Simulation summary

Crystal & System & Theory & Remark & Stable charge state q at E$_{F}$ = E$_{V}$ (amorphous Si$_{3}$N$_{4}$) [e] & Stable charge q with the Fermi energy at the amorphous Si$_{3}$N$_{4}$ conduction-band edge [e] \\
\hline
N dangling bond (back-bonded to two Si) near the SiO$_{2}$/Si$_{3}$N$_{4}$ interface & z = 6.0 Å into amorphous Si$_{3}$N$_{4}$, with z = 0 at interface 2 & DFT (r2SCAN) & one site in one model; shallow levels aren't counted & 0.00 & -1 \\